| Compound | Symmetry | System | Method | Remark | Result |
|---|---|---|---|---|---|
| h-boron nitride | #194 | B antisite on the N site, at the measured lattice, charge 0, atom: B with 3 B at 1.60 Å, part of the defect | r2SCAN ΔSCF | such values missed their lab check, which had only other elements; less sure, as charge may have moved towards the hole | B 1s core-level shift relative to the perfect crystal -4.00 eV; final-state relaxation contribution to the B 1s BE shift from the perfect-lattice value -0.62 eV |
| O-precovered Ru(0001) (0.25 ML, hcp sites, 2×2) | - | B atom (bonded to 3 H, and to 3 Ru of the surface) of intact adsorbed BH3, coverage 0.99 per nm² | RPBE ΔSCF on r2SCAN+rVV10 geometries | not checked against measurements; at best metastable, as a reacted form is lower | B 1s chemical shift from boron bonded to 3 H in the free BH3 molecule, vacuum-referenced by adding the adsorbate-free surface's work function -4.48 eV |
| 4H-carborundum | #186 | F incorporated on the C sublattice next to B incorporated on the C sublattice, 4H polytype, charge 0, on the C site with 4 Si at 1.89 Å, atom: B with 4 Si at 1.92 to 1.97 Å, part of the defect | HSE06 ΔSCF on r2SCAN geometries | such values missed their lab check, which had only other elements | B 1s core-level binding energy shift relative to substitutional B on the Si site in charge state -1 -3.15 eV |
| amorphous HfO2 surface at a coverage of 6.7 OH per nm² | - | B atom (bonded to 3 Cl, and to O of the surface) of intact adsorbed BCl3, coverage 0.84 per nm² | HSE06 ΔSCF on r2SCAN+rVV10 geometries | not checked against measurements; one small patch, and a learned potential made the glass; a bond of the surface opens | ΔBE(B 1s) vs. gas-phase BCl3 (reference B bonded to 3 Cl) -2.60 eV |